First-principles data

Formula, Space group, System, Functional, Cell length a [Å], c-axis lattice parameter [Å], Mass density [g/cm³], Average nearest-neighbour interatomic distance [Å], Shortest La nearest-neighbour distance [Å], Maximum first-shell bond length around lanthanum [Å]
GaAu4La2Sb, No. 166, +1.2% (10-10) biaxial strain, GGA-PBEsol, 4.977, 24.54, 11.72, 2.896, 2.956, 3.620